DFT results

ωB97X-D3(BJ) gives the gas-phase insertion AlF3 + SiCl2 → Al(SiCl2F)F2 a bond length r(Al–F) (reactant 1, reacting bond) of 1.64 angstrom, a MBO(Al–F) for the reacting bond in the first reactant of 1.15 and an atomic charge of Al in the first reactant from Hirshfeld population analysis of 0.86 e.
HSE06 gives Ge_N in β-trisilicon tetranitride (P63/m, #176) (ground-state structure at each charge state q) (remark: not checked against measurements) a variation in defect formation energy with Fermi level at the top of the valence band, charge state +1, isotropic volume change of -1.5% of 397 meV, a variation in defect formation energy with Fermi level at the top of the valence band, charge state +1, isotropic volume change of +1.5% of -393 meV, a formation enthalpy change of the defect in charge state +1 with -2% equibiaxial strain in the (001) plane, Fermi energy at the valence-band edge of 1369 meV, a formation enthalpy change of the defect in charge state +1 with +2% equibiaxial strain in the (001) plane, Fermi energy at the valence-band edge of -1429 meV, an E_form(ε = -1%) − E_form(ε = 0), uniaxial σ ∥ [100], q = +1, E_F = E_V, lowest-energy orientation of 200 meV and an E_form(ε = +1%) − E_form(ε = 0), uniaxial σ ∥ [100], q = +1, E_F = E_V, lowest-energy orientation of -205 meV.
ωB97M-V/SMD//B3LYP-D4 with no outer waters predicts that the [Ru(NH3)2(OH)(H2O)3]2+ cation in aqueous media (octahedral, one unpaired electron) has a net atomic charge of ruthenium from intrinsic atomic orbitals of 1.28 e, a mean charge on an ammine (NH3) ligand from intrinsic atomic orbital analysis of 0.32 e, an average H2O ligand charge (IAO) of 0.18 e, a net IAO charge on coordinated hydroxide of -0.46 e, a most positive H atomic charge (IAO) of 0.446 e and a spin population on Ru of 0.87.
rev-vdW-DF2 gives MoH2Cp2 adsorbed on Mo(111) (remark: this method missed its lab check; some starts fell apart, so it may be short-lived) an E_ad (negative = bound) of -3.71 eV and a formation energy relative to Mo(s), CH4(g) and H2(g) of 8.08 eV.
r²SCAN+rVV10 on r²SCAN geometries predicts that an extra Zn atom in amorphous SiOₓ with x = 1.5 (charge +2, Fermi level at mid-gap, mean over cells' lowest sites) (remark: not checked against measurements; the glass is a bond-switching model) has a solution energy relative to bulk Zn of 3.70 eV and a solution energy relative to a free Zn atom of 2.02 eV.
r2SCAN gives an O atom (bonded to 2 In and 1 Zn; to 2 In and 2 Zn without the defect; 2.27 Å from the defect) at an O vacancy (charge 0; the missing O was bonded to 1 In, 1 Ga and 1 Zn; nearest metals Zn at 1.5 Å, Ga at 1.7 Å, In at 2.7 Å, Zn at 3.2 Å and Zn at 3.4 Å) in amorphous In-Ga-Zn oxide (In:Ga:Zn = 5:1:6) (remark: not checked against measurements; a learned potential made the glass; it may ionize in a larger cell; with the core hole its sign may differ) an initial-state oxygen 1s core-electron binding energy minus its mean value in the film without defects of -0.54 eV and an initial-state ΔBE(O 1s) vs. the same atom without the defect of -0.05 eV.
rev-vdW-DF2//r²SCAN+rVV10 predicts that H2O adsorbed on a full inhibitor layer of aniline (bound by aniline → C6H6N* + ½ H2; 4.5 per nm²) on bare TiN(100) (1.78 nm² cell) (remark: r2SCAN+rVV10 missed its lab check on layers' densities and losses) has an energy of molecular adsorption, with negative values meaning bound of -1.13 eV.
HSE06 predicts that N_i in alpha-aluminium oxide (charge +1, spin 1, about C1 symmetry, nucleus: Al with 5 O at 1.78 to 2.00 Å and 1 N at 1.90 Å, 1.9 Å from the atom with the most spin) (remark: a lower, rearranged state exists; the ground state is unsure; the isotropic part lacks core polarization) has a smallest-magnitude principal value of the ²⁷Al hyperfine tensor of 18.2 MHz, an intermediate-magnitude principal value of the ²⁷Al hyperfine tensor of 18.5 MHz and a largest-magnitude principal component of A(²⁷Al) of 33.4 MHz.
HSE06 on r²SCAN geometries gives an O atom (bonded to 1 In and 2 Ga; 3.75 Å from the defect) at an O vacancy (charge 0; the missing O was bonded to 1 In and 2 Ga; nearest metals In at 1.6 Å, Ga at 1.7 Å, Ga at 2.9 Å, In at 3.1 Å and Zn at 3.4 Å) in a-InGaZnO (In:Ga:Zn = 1:2:1) (remark: such values missed their lab check; a learned potential made the glass; includes a lasting rearrangement of the glass) a ¹⁷O QCC (C_Q) of 6.34 MHz.
BEEF-vdW on rev-vdW-DF2 geometries predicts that an ordered monolayer of the sulfonic acid C10H5F17O3S (R-SO3H → RSO3* + H*, R = 1H,1H,2H,2H-perfluorodecyl, H* on a surface anion) on pristine (-111) facet of monoclinic-phase HfO2 (remark: not checked against measurements; a small difference, which magnifies errors) has a reaction energy ΔE_r per molecule inserted into the monolayer (from 2.29 to 3.44 molecules/nm², negative if downhill) of -2.6 eV.
rev-vdW-DF2 predicts that Mo(NH2)Cl3* → MoCl3* + NH2* on the Mo/N-terminated β-Mo2N(001) surface (remark: this method puts whole depositions too far uphill) has a reaction energy for separately adsorbed reactants and products of 0.68 eV.
rev-vdW-DF2 predicts that substitutional Ru at a site 2.2 Å below the Ti(0001) surface (remark: magnetic, but relaxed without spin; run without spin, though it may be magnetic; a whole plane shifted sideways, so it may depend on the slab's size) has a perpendicular height of ruthenium measured from the outermost atoms of the clean surface of -2.33 angstrom, an off-site relaxation distance of ruthenium of 0.47 angstrom, a minimum Ru–Ti interatomic distance of 2.48 angstrom, a Bader effective charge of Ru of -2.15 e and a maximum relaxation distance of any host atom of 0.57 angstrom.
transition-state theory on optB88-vdW//r²SCAN+rVV10 predicts that the reaction MoF6 → MoF5* + F* on amorphous WO3 with 4.1 OH per nm² (a model of tungsten's native oxide) (1.46 nm² cell, gas at 10 Pa) (remark: r2SCAN+rVV10 missed its lab check on sticking probabilities; from a constrained structure, not a true saddle; one patch of a glass that a learned potential made; with estimated vibrations) has a log10 of the surface reaction rate constant relative to the adsorbed state, k in s⁻¹, T = 250 °C of 12.7, a lg(k_rev/s⁻¹), T = 250 °C of 10.1 and a log10 of forward reaction events per site per second at 250 °C, disregarding the reverse reaction of 4.2.
r2SCAN gives an In atom (with a share of the trapped electrons; neighbours O at 2.14, 2.14, 2.15 and 2.16 Å; nearest metal In at 3.13 Å; 1.84 Å from the defect) at an O vacancy (charge 0; the missing O was bonded to 3 In; nearest metals In at 1.8 Å, In at 2.3 Å, In at 2.3 Å, In at 3.1 Å and In at 3.6 Å) in amorphous In-Ga-Zn oxide (In:Ga:Zn = 10:1:1) (remark: not checked against measurements; a learned potential made the glass; it may ionize in a larger cell; with the core hole its sign may differ) an initial-state indium 1s core-electron binding energy minus its mean value in the film without defects of 0.28 eV and an initial-state ΔBE(In 1s) vs. the same atom without the defect of 0.24 eV.
LDA gives polar o-ZrO2 with 12.5% of the cations replaced by Al and 3.12% of the O sites left vacant as compensation (zero external stress, single Zr28Al4O62 SQS cell, lowest-lying free (unconstrained) switching path found, 32-f.u. cell) (remark: not checked against measurements; the polar phase is strongly distorted) a ferroelectric switching barrier of 84.8 meV per formula unit.
r²SCAN+rVV10 gives isolated Rh atom on free-standing monolayer 1H-MoS2 containing a tilt grain boundary of misorientation angle 21.8° made of 5- and 7-membered rings with Mo-Mo homoelemental bonds (at the saddle point for penetration through the sheet) an atom-to-midplane distance of the sheet of 0.00 angstrom, a Q_B(Rh) of -0.07 e, a shortest Rh-S distance of 2.35 angstrom, a shortest Rh-Mo distance of 2.45 angstrom and a sheet distortion energy (E_dist) of 1.69 eV.
LDA gives Pca2_1 ZrO2:Y with 6.25% Y on the cation sublattice and 1.56% compensating plus 1.56% uncompensated V_O on the O sublattice (zero stress, single Zr30Y2O62 SQS, single domain, axis 1 ∥ long axis, axis 3 ∥ P (fluorite reference)) (remark: not checked against measurements) a second-order elastic constant C44 of 78 GPa, a second-order elastic constant C55 of 78 GPa and a second-order elastic constant C66 of 106 GPa.
harmonic transition-state theory on rev-vdW-DF2 predicts that Ni(111): cyclo[C(CHCH)CHCHCHCH]* → cyclo[C(CHC)CHCHCHCH]* + H* (remark: this method missed its lab check on barriers) has a log10 of the forward rate constant in s⁻¹ at 200 °C of 8.1, a log10 of the forward rate constant in s⁻¹ at 300 °C of 9.0, a log10 of the forward rate constant in s⁻¹ at 400 °C of 9.6 and a log10 k_b (s⁻¹ per site, unit coverages) at 300 °C of 8.1.
RPBE//r²SCAN+rVV10 predicts that the removal of one surface atom as SiF2(g) on H-passivated Si(111) slab, one H per top Si atom, with 5.2 HF per square nanometre adsorbed on it (lateral cell area of 1.15 nm²) (remark: not checked against measurements; a rebuilt layer, which a real surface needn't reach; an upper bound) has a removal energy at the easiest site found, with any ligands taken from the surface of 0.69 eV.
r2SCAN gives an O atom (neighbours Ga at 1.87 Å (which has 3 O), Ga at 1.87 Å (4 O), Zn at 1.93 Å (4 O); 3.17 Å from the defect) at an O vacancy (charge +1; the missing O was bonded to 1 In, 1 Ga and 1 Zn; nearest metals Ga at 1.9 Å, Zn at 2.5 Å, In at 2.6 Å, In at 3.1 Å and Ga at 3.4 Å) in a-InGaZnO (In:Ga:Zn = 3:2:1) (remark: a learned potential made the glass; it may ionize in a larger cell; this form is never the stable one in HSE06) a N_s↑ − N_s↓ in the atom's PAW sphere of 0.006 electrons and an on-site p spin magnetisation within the PAW radius of 0.042 electrons.
r²SCAN+rVV10 gives the reaction O-H* + O-SiH2(NEt2)* → (O)2SiH2* + HNEt2 (later ligand exchange; following O-H* + SiH2(NEt2)2 → O-SiH2(NEt2)* + HNEt2; the grafted Si is bonded to one O of the surface) on amorphous SiO2 surface with an OH density of 4.1 nm⁻² (1.45 nm² slab cell) (remark: not checked against measurements; one patch of a glass that a learned potential made) a best-site reaction energy, products separated of 0.11 eV.
RPBE//rev-vdW-DF2 gives CH2OH(a) → CH2(a) + OH(a) at the Si-terminated NbSi2(10-12) surface (remark: not checked against measurements) a reaction energy for separately adsorbed reactants and products of -1.37 eV.
r²SCAN + SOC + Boltzmann transport with a constant mean free path predicts that CsCl-type MgY (structure optimized with r2SCAN) (remark: the same calculation in r2SCAN missed its lab check; the mean Hall coefficient's sign depends on the scattering that is assumed) has an ordinary Hall coefficient R_0 in the weak-field limit at 295 K (negative for electron-like carriers) of 1.71 ×10⁻¹⁰ m³/C.
harmonic transition-state theory on RPBE//rev-vdW-DF2 gives CH3OH* → CH2OH* + H* on Ir(111) precovered with 13.6 F/nm² (simulation cell of 1.03 nm² in the surface plane) (remark: any barrier to entering the layer is left out) a log10 of the probability of reaction per impinging gas molecule at 300 °C, provided the layer does not block it of -5.3.